Computed values

Compound; Space group; System; Theory; Remark; Result
a free-standing (010) film of 6 cation layers cut from polar orthorhombic (Pca21) HfO2; -; polar axis c, 2×1 cell, bare, doped with 2 La for Hf and 1 O vacancy per 53 Å² cell, dopants in the middle layers; r2SCAN+rVV10; "not checked against measurements; includes the doped film's leaving its phase; the k-mesh can miss a band edge"; "ionisation energy (face with the higher vacuum level before doping) 6.46 eV; ionisation energy (face with the lower vacuum level before doping) 8.16 eV; electron affinity (face with the higher vacuum level before doping) 3.66 eV; electron affinity (face with the lower vacuum level before doping) 5.36 eV; calculated band gap (counting any surface states) 2.80 eV"
PtSe2 under PtSSe (S-Pt-Se from the bottom), AbC BaC-stacked bilayer; -; sites labeled bottom to top, uppercase for anions and lowercase for cations, strained to the same lattice parameter; HSE06-D3(BJ) on r2SCAN+rVV10 geometries; not checked against measurements; electrostatic potential step (vacuum above minus below) 523.1 mV
ordered Hf0.5Zr0.5O2; Pc, no. 7; tantalum–vacancy defect pair (Ta_Hf–V_O), polar orthorhombic phase, Hf and Zr in alternate (001) planes, charge 0, spin 1/2, on the O site with 2 Hf and 2 Zr at a mean 2.19 Å, about C1 symmetry, nucleus: Zr with 6 O at 2.07 to 2.36 Å, 3.27 Å from the atom with the most spin; PBEsol on HSE06 geometries; -; net spin on the atom (in its Voronoi cell) 0.086 electrons
β-Si3N4(0001) surface with 6.0 NH2/nm² and 6.0 NH/nm²; -; "reaction N-Si(SiCl3)(NH2)2* + NH3 → N-Si(NH2)3* + SiHCl3 (co-reactant's ligand exchange; following N-H* + Si2Cl6 → N-Si(SiCl3)Cl2* + HCl and then N-Si(SiCl3)Cl2* + NH3 → N-Si(SiCl3)Cl(NH2)* + HCl and then N-Si(SiCl3)Cl(NH2)* + NH3 → N-Si(SiCl3)(NH2)2* + HCl; the grafted Si is bonded to one NH of the surface; SiCl3 = trichlorosilyl), simulation cell of area 1.50 nm²"; HSE06-D3(BJ)//r2SCAN+rVV10; not checked against measurements; "adsorption energy before reaction (negative if bound) -0.42 eV; reaction energy (from the separated reactants to the separated products) -0.15 eV; reaction energy (from the separated reactants to the adsorbed products, before desorption) -0.87 eV; desorption energy of the gaseous product 0.72 eV"
Co; Fm-3m, no. 225; migration of the helium interstitial, FM; r2SCAN + harmonic transition-state theory on rescaled RPBE geometries and vibrations; "not checked against measurements; this functional tends to overestimate metals' moments; most of the impurity would be trapped at vacancies, so a measured diffusivity would be lower"; "log10 of the diffusivity in m²/s (100 °C) -6.6; log10 of the diffusivity in m²/s (400 °C) -6.5; log10 of the diffusivity in m²/s (800 °C) -6.4; activation energy of diffusion (Arrhenius slope at 400 °C) 0.02 eV; log10 of the diffusion prefactor D0 in m²/s (400 °C) -6.3"
orthorhombic ZrPbO3; -; lead-site silicon (Si_Pb), at the 4g position with 4 O nearest neighbors at 2.50 Å on average; r2SCAN with HSE06 band edges; "a lower state may be missing; the host's gap is unsure"; "transition level above valence band (+2/0) 2.97 eV; transition level below conduction band (+2/0) 0.88 eV"
bare, unpassivated NiSi(010) (space group No. 62, Pnma setting, b shortest); -; "surface Ni atom (bonded to 5 Si, and to I of the adsorbate; 0.1 Å above the adsorbate-free surface's top heavy atom) beside reacted TiI4 (split into I2Ti (on Ni and Si), I (on Si) and I (on Ni)), areal coverage of 0.89 per square nanometer"; r2SCAN on r2SCAN+rVV10 geometries; "the thin slab distorts; the surface is metastable, as it has a lower form; other products may be lower"; "Bader charge of Ni (ground state) -0.18 e; Bader charge of Ni (with the core hole, counting its charge) 0.13 e"
fluorine-passivated Si(100)-2×1 surface with one fluorine atom on each dimer atom; -; "etch step (*Si)2SiF2 + Cl2(g) → (*Si)SiClF2 + *SiCl (Cl2 breaking the Si-Si back bond; once the site has reacted with 1 F2), in-plane cell area of 1.18 nm²"; HSE06-D3(BJ)//r2SCAN+rVV10; "not checked against measurements; the molecule's second half may instead land elsewhere or escape"; reaction energy (from the separated reactants to the product) -2.45 eV
monoclinic HfO2; -; iridium interstitial (Ir_i), charge +2, spin 1/2, about Ci symmetry, nucleus: O with 4 Hf at 2.19 to 2.28 Å, 2.64 Å from the atom with the most spin, mean of 2 alike; DD-PBE0 on HSE06 geometries; -; "isotropic ¹⁷O hyperfine coupling a -50.0 MHz; axial ¹⁷O hyperfine coupling b (A∥ = a + 2b) -13.6 MHz; net spin on the atom (in its Voronoi cell) 0.089 electrons"
Ru(0001) with one hcp-bound O atom per four top-layer Ru atoms (2×2 periodicity); -; C atom (bonded to 3 F, and to Ru of the surface) of intact adsorbed CF3, areal coverage of 0.99 per square nanometer; r2SCAN on r2SCAN+rVV10 geometries; -; "Bader charge of C (ground state) 1.59 e; Bader charge of C (with the core hole, counting its charge) 0.87 e; adsorbate's gain of Bader electrons with the core hole (which overstates the charge transfer) 0.62"
HfO2 on (001)-oriented Si; -; "O atom (bonded to 3 Hf at 2.02 to 2.07 Å; 3.2 Å from the defect's centre; 3.6 Å into the amorphous HfO2 from the interface) at a Si dangling bond (backed by two Si and one O) with added NH2 (charge 0; 0.4 Å into the amorphous HfO2 from the interface) in a stack"; PBEsol ΔSCF on HSE06 geometries; "atoms' shifts narrowly missed their lab check; one small model of the interface"; "core-level O 1s binding-energy shift (relative to the mean line inside the amorphous HfO2 without the defect) -0.41 eV; initial-state part of the O 1s shift (relative to the mean line inside the amorphous HfO2 without the defect) -0.43 eV; final-state (screening) part of the O 1s shift (relative to the mean line inside the amorphous HfO2 without the defect) 0.02 eV"
cubic ZnSe; -; interstitial selenium (Se_i), total magnetization (μB): 1 for q = +1, 0 for q = 0; HISS + one-dimensional multiphonon theory with HSE06 coupling; "from an extrapolated curve; such values missed their lab check badly, and real capture can be far faster"; direct multiphonon capture cross-section at 300 K (hole capture at charge 0) 2.5e-16 cm²
Ti-substituted Hf0.75Zr0.25O2 (monoclinic, P21/c) with a Ti cation fraction of 6.25%; -; zero external stress, random alloy modelled by one Hf23Zr7Ti2O64 SQS; HSE06; -; "mean static permittivity (at fixed strain) 18.9; lowest principal static permittivity (at fixed strain) 15.5; middle principal static permittivity (at fixed strain) 19.4; highest principal static permittivity (at fixed strain) 21.8"
(0001) face of α-quartz SiO2, 9.7 geminal silanols per nm², modified by replacing OH with Cl (9.7 per nm²); -; recoil ejection of OSiCl3 from the surface, COM kick to OSiCl3 along the outward normal, 1 O-Si bond to slab, group's O at depth 2.95 Å from topmost atom, A_cell = 1.44 nm², T = 0 K; RPBE on r2SCAN geometries; not checked against measurements; frozen-atom removal energy (to take neutral OSiCl3 far away with every atom frozen) 4.10 eV
Ca and Hf co-doped wurtzite GaN (16.7% and 16.7% of cation sites, respectively); -; (0001)-oriented film at +2% biaxial strain, single Ga32Ca8Hf8N48 special quasirandom structure, lowest unconstrained polarization-switching path found for 48 formula units; r2SCAN+rVV10; -; "volume per cation site (at the transition state) 26.25 Å³; c/a ratio (at the transition state) 1.523; calculated band gap (at the transition state) 1.65 eV"
surface reaction Al(C2H5)2F(a) → Al(C2H5)2(a) + F(a) over Ni2Al3(10-11); -; -; non-spin-polarized r2SCAN+rVV10//rev-vdW-DF2 in VASP; "the same calculation in rev-vdW-DF2 missed its lab check; these minima needn't be the lowest"; "forward barrier from the local minimum just before the transition state 0.387 eV; reverse barrier from the local minimum just after the transition state 0.564 eV"
inward diffusion of F at the Si/Ti-terminated TiSi(210) surface; -; axes b < c < a, 1.0 F atoms/nm², from its most stable site on the surface to that up to 2.15 Å deep; r2SCAN+rVV10 + harmonic transition-state theory on rescaled rev-vdW-DF2 geometries and vibrations; not checked against measurements; "log10 of the rate constant in s⁻¹ (200 °C) -22.7; log10 of the rate constant in s⁻¹ (300 °C) -16.7; log10 of the rate constant in s⁻¹ (400 °C) -12.4"
Ir; Fm-3m, no. 225; cleavage fracture on a (111) plane decorated with La_Ir substitutional defects, 3.91 La atoms/nm² (1 per 4 primitive surface cells), charge-neutral supercell, cleaved between atomic layers 2.22 Å apart; r2SCAN; "not checked against measurements; r2SCAN probably overstates the clean faces' magnetism"; "change in the rigid work of separation per La atom (from the pure crystal's) -1.77 eV; peak traction (in rigid separation) 30.2 GPa; relative change in the peak traction (from the pure crystal's) -28.9 %"
Ga vacancy with added 3 H near the interface of Al2SiO5 on GaN(0001); -; 3.5 Å deep in GaN, interface 1, Ga-face (0001) GaN/Al2SiO5; HSE06; "one site in one model; its depth differs with its charge; this method missed its lab check"; isotropic N-14 hyperfine coupling of the atom with the most spin (charge state +4) 18.4 MHz
Si on Ga's site with added H near the interface of Si3N4 on the polar faces of GaN; -; 0.8 Å deep in GaN, interface 1, Ga-face (0001) GaN/Si3N4; r2SCAN; "one site in one model; shallow levels aren't counted; its depth differs with its charge"; "stable charge with the Fermi level at the VBM of GaN 2 e; stable charge with the Fermi level at the CBM of GaN 0.00 e"
SiH3Cl* → SiH2Cl* + H* step on PtSi(011) with Si termination, axes b < a < c, and 5.1 F per nm² preadsorbed; -; A = 1.58 nm²; harmonic transition-state theory on RPBE//rev-vdW-DF2; the reactant is unbound in this method, so this means little; "log10 of the forward rate constant in s⁻¹ (200 °C) 2.8; log10 of the forward rate constant in s⁻¹ (300 °C) 4.5; log10 of the forward rate constant in s⁻¹ (400 °C) 5.7"
bare MgO(100); -; reaction Mg* + 2 HCl(g) + 2 NMe3(g) → Mg vacancy holding 2 H + MgCl2(NMe3)2(g) at a top Mg atom (originally bonded to 5 O), 1.41 nm² cell; HSE06-D3(BJ)//r2SCAN+rVV10; not checked against measurements; overall reaction energy per atom removed -1.34 eV
BN; F-43m; Si migration by the interstitial mechanism, path: the lowest for long-range travel, charge +2; HSE06; not checked against measurements; migration barrier 4.40 eV
monoclinic ZrO2; P21/c; Fe on Zr's site, net spin 4 μB at charge 0 and 5 μB at charge -1; r2SCAN; "the spin is unsure; from an extrapolated curve; such values missed their lab check"; "relaxation energy (charge 0, from the geometry of charge -1) 0.87 eV; Huang Rhys factor (charge 0, from the geometry of charge -1) 21"
amorphous InGaZnO_x (In/Ga/Zn molar ratio 1/4/1); -; "Ga atom (bonded to 4 O; 3.38 Å from the defect) at an O vacancy with one H 2.5 Å away (charge +1; as H on metal; the missing O was bonded to 3 Ga; the metals nearest to the vacant site are Ga at 1.8 Å, Ga at 2.2 Å, Ga at 2.3 Å, Zn at 2.8 Å and Ga at 3.1 Å)"; r2SCAN; "not checked against measurements; a learned potential made the glass; without the cell's charged background, about 0.2 eV higher per unit of positive charge; with the core hole its sign may differ"; "initial-state Ga 1s binding-energy shift (relative to its element's mean in the defect-free film) -0.13 eV; initial-state Ga 1s binding-energy shift (relative to the same atom without the defect) 0.28 eV"
Hf0.5Zr0.5O2 in the tetragonal P42/nmc structure with Zn replacing 3.12% of the cations, charge-balanced by vacancies on 1.56% of the O sites; -; ε_xx = ε_yy = +2% referred to the polar phase's (111) plane, this phase's own lowest-energy orientation, one SQS realization, Zr16Hf15ZnO63; r2SCAN; "not checked against measurements; the tetragonal cell is distorted, and is tetragonal only on average"; mean optical permittivity 4.81
HI adsorbed on Mo(321) already carrying 5.4 I adatoms per square nanometre; -; A = 1.11 nm²; rev-vdW-DF2; -; I-H bond length within the adsorbate 1.64 Å
the fourth transition state in the aqueous cleavage of the Si-O bond of SiF3-OSi(OH)3 (a cluster model of SiO2) by acid hydrolysis with H3O⁺; -; "2 further explicit waters, etchant at 1 mol/L, associative path; at this point: H transfer"; ωB97M-V/SMD//B3LYP-D4; -; "Si-O Wiberg bond order (bond to the leaving group) 0.33; intrinsic atomic orbital charge on the central Si 2.00 e; intrinsic atomic orbital charge on the leaving O -0.82 e"
cubic Y2O3; -; yttrium-site iron (Fe_Y), charge +1, spin 2, on the Y site with 6 O at a mean 2.28 Å, about Ci symmetry, nucleus: O with 1 Fe at 1.94 Å and 3 Y at 2.37 to 2.43 Å, 1.94 Å from the atom with the most spin, mean of 2 alike; r2SCAN on HSE06 geometries; in a test radical the isotropic part was over 25% off the all-electron value; "isotropic ¹⁷O hyperfine coupling a -5.21 MHz; axial ¹⁷O hyperfine coupling b (A∥ = a + 2b) 3.06 MHz"
a-InZnO (In:Zn = 2:1); -; "In atom (bonded to 5 O and 1 H; to 6 O without the defect; 2.11 Å from the defect) at an O vacancy holding one H (charge +1; as H on metal; the missing O was bonded to 3 In and 1 Zn; nearest metals In at 2.1 Å, In at 2.2 Å, In at 2.5 Å, Zn at 2.7 Å and In at 3.6 Å)"; r2SCAN; "such values missed their lab check, which had only other elements; a learned potential made the glass; includes a lasting rearrangement of the glass"; "quadrupole coupling C_Q of ¹¹⁵In 166 MHz; field-gradient asymmetry η 0.21"
bare, unpassivated (101) surface of the anatase polymorph of TiO2; -; "C atom (in C8H24N4Ta; bonded to 3 H and N; C-N 1.47 Å; one of 6 alike) of the adsorbed product of the step Ta(NMe2)5 → Ta(NMe2)4* + NMe2*, areal coverage of 0.86 per square nanometer"; r2SCAN ΔSCF on r2SCAN+rVV10 geometries; "its lab check passed, but had no case like this; the product may have lower forms"; core-level C 1s binding energy (from the vacuum level of the adsorbate-free surface, calibrated to one measured line) 290.75 eV
wurtzite BeO; P63mc, no. 186; beryllium-site phosphorus (P_Be), charge state +1; PBEsol; "from a small supercell, whose images affect the defect strongly; rough, as an atom is too loosely held to be harmonic"; "stretching force constant between P and O (the nearest O) 12.1 eV/Å²; stretching force constant between P and O (the 2nd to 3rd nearest O) 14.3 eV/Å²; stretching force constant between P and O (the 4th nearest O) 1.0 eV/Å²"